DFT results

[DFT-LDA] hcp lithium, (0001) surface, 5.0 Å film (remark: doubtful: it includes the strain energy of another functional's geometry): γ_surf = 0.55 J/m2
[PET-OMat-S (machine-learned potential)] HfNiSi (space group F-43m), (110) surface, 8.1 Å film: γ_surf = 2.22 J/m2
[SevenNet-l3i5 (machine-learned potential)] perovskite calcium manganite (space group Pnma, orthorhombic), (100) surface, 7.9 Å film (remark: not the ground state): γ_surf = 0.93 J/m2
[r2SCAN meta-GGA] GaAl4Sb5 (space group Imm2), (010) surface, 10.9 Å film: γ_surf = 0.65 J/m2
[DFT (PBEsol)] Mg2CdO3 (space group C2/m, monoclinic), (100) surface, 13.2 Å film: γ_surf = 0.69 J/m2
[DFT (PBEsol)] RhCo (space group R-3m), (11-20) surface, 5.2 Å film: γ_surf = 2.66 J/m2
[CHGNet 0.3.0 (machine-learned potential)] FeCo3 (space group P-6m2, hexagonal), (11-20) surface, 6.1 Å film: γ_surf = 1.72 J/m2
[PET-OMat-S (machine-learned potential)] CoPd (space group R-3m, rhombohedral), (10-10) surface, 6.1 Å film: γ_surf = 1.58 J/m2
[PET-OMat-S (machine-learned potential)] W2GeSi3 (space group Amm2, orthorhombic), (010) surface, 9.1 Å film: γ_surf = 1.85 J/m2
[PET-OMat-S (machine-learned potential)] ZrMoN2 (space group P-6m2, hexagonal), (11-20) surface, 9.0 Å film: γ_surf = 1.11 J/m2
[SCAN] GeSiC2 (space group R3m, rhombohedral), (11-20) surface, 7.9 Å film (remark: doubtful: it includes the strain energy of another functional's geometry): γ_surf = 2.14 J/m2
[DFT (PBEsol)] titanium nitride, (001) surface, 10.6 Å film (remark: doubtful: it includes the strain energy of another functional's geometry): γ_surf = 1.51 J/m2
[r2SCAN meta-GGA] Ga2AlPAs2 (space group I-4m2, tetragonal), (100) surface, 7.9 Å film (remark: doubtful: it includes the strain energy of another functional's geometry): γ_surf = 0.81 J/m2
[DFT (PBEsol)] TaGeSi (space group P3212, trigonal), (0001) surface, 4.4 Å film: γ_surf = 2.05 J/m2
[DFT (PBE)] Hf2TiN3 (space group P-3m1, trigonal), (10-10) surface, 8.1 Å film (remark: doubtful: it includes the strain energy of another functional's geometry): γ_surf = 2.73 J/m2
[SevenNet-l3i5 (machine-learned potential)] In2AlAs2Sb (space group Imm2), (100) surface, 6.5 Å film: γ_surf = 0.44 J/m2
[PET-OMat-S (machine-learned potential)] Fe2NiNO (space group I4mm, tetragonal), (110) surface, 7.9 Å film: γ_surf = 0.74 J/m2
[DFT (PBEsol)] Fe4Ni (space group I4/m, tetragonal), (110) surface, 4.4 Å film: γ_surf = 3.01 J/m2
[DFT-LDA] fluorite-type cobalt disilicide (space group Fm-3m, cubic), (111) surface, 15.3 Å film: γ_surf = 1.80 J/m2
[MACE-MPA-0 (machine-learned potential)] anatase hafnium oxide, (001) surface, 5.2 Å film: γ_surf = 1.19 J/m2
[SevenNet-l3i5 (machine-learned potential)] PtNiAl2 (space group P4/mmm, tetragonal), (110) surface, 10.5 Å film: γ_surf = 1.25 J/m2
[SevenNet-l3i5 (machine-learned potential)] inverse Heusler Mn2CoSi, (110) surface, 6.0 Å film: γ_surf = 2.00 J/m2
[DFT (PBEsol)] TiTaSi4 (space group C2/m, monoclinic), (100) surface, 6.8 Å film: γ_surf = 1.73 J/m2
[r2SCAN meta-GGA] rubidium hexaiodoplatinate (space group Fm-3m, cubic), (111) surface, 12.9 Å film: γ_surf = 0.07 J/m2